First-principles data

When Sc replacing Zr in Pb2ZrTiO6 (R3m, no. 160) is calculated with DD-RSH-CAM (remark: this charge state isn't settled), the distance between Sc and its nearest neighbor O in the +3 charge state is 1.99 angstrom, the scandium displacement from the lattice site in the +3 charge state is 0.37 angstrom, the distance between Sc and its nearest neighbor O in the +2 charge state is 1.95 angstrom, the scandium displacement from the lattice site in the +2 charge state is 0.47 angstrom, the distance between Sc and its nearest neighbor O in the -1 charge state is 2.02 angstrom and the scandium displacement from the lattice site in the -1 charge state is 0.11 angstrom.

We ran r2SCAN on r2SCAN+rVV10 geometries on a surface N atom (bonded to 3 Si; 2.0 Å below the adsorbate-free surface's top heavy atom; N-Si 1.72 to 1.75 Å) beside reacted SiH4 (split into SiH3 (on N) and H (on Si)) on beta-Si3N4 (10-10) (clean surface) (surface coverage 0.76 nm⁻²) (remark: other products may be lower) and found that its Q_Bader of N (ground state) is -2.32 e and its q_Bader(N) with the core hole (hole charge included) is -1.74 e.

When an O atom (bonded to 3 In and 1 Ga; 3.69 Å from the defect) at interstitial H (charge -1; as H on metal; nearest metals In at 1.7 Å, In at 2.3 Å, Ga at 3.0 Å, In at 3.1 Å and Ga at 3.1 Å) in amorphous oxide of In and Ga in the atomic ratio 1:2 is calculated with r2SCAN meta-GGA (remark: such values missed their lab check; a learned potential made the glass; usually not the lowest form at this charge), the ¹⁷O quadrupolar coupling constant C_Q is -2.49 MHz and the electric field gradient asymmetry parameter is 0.61.

When the C adatom on the Al-terminated NiAl(100) surface (lowest-energy site at a coverage of 1.5 C/nm²) is calculated with BEEF-vdW on rescaled rev-vdW-DF2 geometries (remark: the same calculation in rev-vdW-DF2 missed its lab check on pure metals; the clean slab may be magnetic), the C adsorption energy relative to gas-phase CH4 − 2 H2 (negative = exothermic) is 1.18 eV.

We ran r2SCAN meta-GGA on a free-standing 1.01 nm thick (110) film of Nb3Al (Pm-3n) (11 atomic layers, both faces Nb-terminated and cut 0.92 Å above the next Al layer) (remark: not checked against measurements; magnetic here, unlike the bulk, perhaps spuriously) and found that its E − E_bulk per atom (0 K, μ of excess atoms set to that of metallic Al) is 0.436 eV per atom and its surface energy per nominal area at 0 K (excess atoms referenced to Al metal) is 2.00 J/m^2.

When the reaction O-Mn(iPr-amd)* + H2O + H2O → O-Mn(OH)* + HiPr-amd + H2O (co-reactant's ligand exchange; following O-H* + Mn(iPr-amd)2 → O-Mn(iPr-amd)* + HiPr-amd; the grafted Mn is bonded to one O and one OH of the surface; iPr-amd = N,N'-diisopropylacetamidinato) on α-cristobalite SiO2(101) with 4.9 single silanols per nm² (1.63 nm² cell) is calculated with transition-state theory on rev-vdW-DF2//r2SCAN+rVV10 (remark: r2SCAN+rVV10 missed its lab check on barriers; a barrierless path may exist; a lower path may exist; the products lie above the transition state), the log10 of the rate constant in s⁻¹ from the adsorbed state at 100 °C is 8.1, the log10 of the rate constant in s⁻¹ from the adsorbed state at 200 °C is 8.9, the log10 of the rate constant in s⁻¹ from the adsorbed state at 300 °C is 9.3 and the log10 of the rate constant in s⁻¹ from the adsorbed state at 400 °C is 9.7.

When the reaction of GaF3 with CH3OH to form Ga(CH3O)F2 and HF in the gas phase is calculated with collision-limit rate theory on ωB97M-V//ωB97X-D3(BJ) (remark: this method missed its lab check on rates; no saddle was found, and the real rate may be far lower; the pair may be trapped as a complex), the log₁₀ of the upper-bound fraction of reactive collisions at 100 °C (infinite-pressure limit) is -2.8, the log₁₀ of the upper-bound fraction of reactive collisions at 200 °C (infinite-pressure limit) is -2.3, the log₁₀ of the upper-bound fraction of reactive collisions at 300 °C (infinite-pressure limit) is -2.0 and the log₁₀ of the upper-bound fraction of reactive collisions at 400 °C (infinite-pressure limit) is -1.7.

We ran rev-vdW-DF2 on the decomposition of surface-bound Al(C2H5)Cl2 to surface-bound AlCl2 and C2H5 on aluminum-terminated Ni2Al3(10-11) (remark: this method missed its lab check) and found that its forward activation barrier from the adsorbed reactant is 0.86 eV and its transition-state energy relative to the gas-phase reactant is -1.55 eV.

We ran HSE06 hybrid DFT on interstitial vanadium in Ge (at the measured lattice, charge +1, spin 2, about Td symmetry, nucleus: V with 10 Ge at 2.57 to 2.87 Å, part of the defect and with the most spin) (remark: not checked against measurements; a mean over unlike nuclei or directions) and found that its CQ(⁵¹V) is 0.00 MHz.

When a pair made of Hf replacing Al and Hf replacing Al in corundum (Al2O3) (charge +1, spin 1/2, about D3 symmetry, nucleus: O with 4 Al at 1.81 to 1.98 Å, 4.49 Å from the atom with the most spin, mean of 6 alike) is calculated with r2SCAN on HSE06 geometries (remark: in a test radical the isotropic part was over 25% off the all-electron value), the isotropic part of the ¹⁷O hyperfine tensor is -1.29 MHz and the ¹⁷O anisotropic hfi parameter (A∥ − a)/2 is -0.27 MHz.

When the removal of one surface atom as GaF(g) on F adsorbed on clean GaAs(110), coverage 11.8 nm⁻² (in-plane supercell area: 1.35 nm2) is calculated with rev-vdW-DF2//r2SCAN+rVV10 (remark: not checked against measurements; a rebuilt layer, which a real surface needn't reach; an upper bound), the E_removal (easiest site found, any ligands from the surface) is 3.00 eV.

When a pair made of interstitial H and P replacing Si in zircon-type HfSiO4 (charge -1, spin 1/2, about C1 symmetry, nucleus: Hf with 8 O at 2.09 to 2.33 Å, 3.76 Å from the atom with the most spin) is calculated with DD-PBE0 on HSE06 geometries (remark: this charge is never the stable one), the Voronoi spin population of the atom is 0.026 electrons.

We ran transition-state theory on rev-vdW-DF2//r2SCAN+rVV10 on the reaction AlMe* → Al* + Me* (further dissociation; following AlMe3 → AlMe2* + Me* and then AlMe2* → AlMe* + Me*; the grafted Al is bonded to four W of the surface) on bare W(110) (1.13 nm² cell) (remark: not checked against measurements) and found that its log10 of the rate constant in s⁻¹ at 100 °C is 2.2, its log10 of the rate constant in s⁻¹ at 200 °C is 4.0, its log10 of the rate constant in s⁻¹ at 300 °C is 5.3 and its log10 of the rate constant in s⁻¹ at 400 °C is 6.1.

We ran transition-state theory with Eckart tunneling on PBE0-D3(BJ)//ωB97X-D3(BJ) on the homogeneous gas reaction WO2Cl2 + HF → WO(OH)Cl2F (addition route) (remark: not checked against measurements; part of the path wasn't followed, so the barrier may be higher; may be far slower at low pressure) and found that its log10 of the high-pressure-limit rate constant (cm³ molecule⁻¹ s⁻¹) at 100 °C is -16.9, its log10 of the high-pressure-limit rate constant (cm³ molecule⁻¹ s⁻¹) at 200 °C is -16.2, its log10 of the high-pressure-limit rate constant (cm³ molecule⁻¹ s⁻¹) at 300 °C is -15.7 and its log10 of the high-pressure-limit rate constant (cm³ molecule⁻¹ s⁻¹) at 400 °C is -15.3.

We ran r2SCAN meta-GGA on a Ga atom (bonded to 4 O; 3.81 Å from the defect) at interstitial H (charge -1; as a hydroxyl; nearest metals Zn at 2.4 Å, Zn at 2.4 Å, Zn at 2.5 Å, Zn at 2.6 Å and Ga at 2.7 Å) in amorphous Ga-Zn oxide (Ga:Zn = 1:1) (remark: such values missed their lab check; a learned potential made the glass; metals trap two of the electrons; includes a lasting rearrangement of the glass) and found that its ⁷¹Ga quadrupole coupling C_Q (eQV_zz/h) is 12.6 MHz and its electric field gradient asymmetry parameter is 0.57.

When a pair made of P replacing N and F replacing N in GaN (charge +1, spin 1/2, about C1 symmetry, nucleus: P with 4 Ga at 2.22 to 2.25 Å, part of the defect, 2.23 Å from the atom with the most spin) is calculated with HSE06 hybrid DFT (remark: this charge is never the stable one; the isotropic part lacks core polarization), the A_iso(³¹P) is 31.8 MHz and the axial hyperfine parameter b of phosphorus-31 (with A∥ = a + 2b) is 9.33 MHz.